DFT results

r²SCAN predicts that a Si dangling bond (backed by three C) near the interface of SiO2 on 4H-SiC(11-20) (0.8 Å into the 4H-SiC from interface 1, total charge +1, reaction: Si-H + H on an anion → bare Si + H2) (remark: one path at one site in one model; the H2 is bound to the site; the same calculation in HSE06 missed its lab check) has a forward energy barrier of 0.85 eV, a backward barrier of 0.06 eV and a ΔE = E_final − E_initial of 0.79 eV.
HSE06 gives a Si dangling bond (backed by two Si and one O) near the interface of HfSiO4 on Si(001) (0.7 Å into the Si from interface 1, the upper (001) face of Si against HfSiO4, total charge 0, reaction: among the atoms of Si• + HCl, a step that breaks O-Hf and O-H and forms Si-H and Si-Cl) (remark: one path at one site in one model; a more direct path may be much lower; the start was held apart, and is no minimum; not checked against measurements) a forward energy barrier of 0.48 eV.
RPBE gives a threefold-coordinated Si atom (O_3≡Si•) near the interface of SiO2 on Si(001) (model 3) (3.6 Å into the amorphous SiO2 from interface 2, total charge 0, reaction: Si-H + NH3 → Si-NH2 + H2) (remark: one path at one site in one model; the reactants have a lower arrangement; not checked against measurements) a forward energy barrier of 1.21 eV.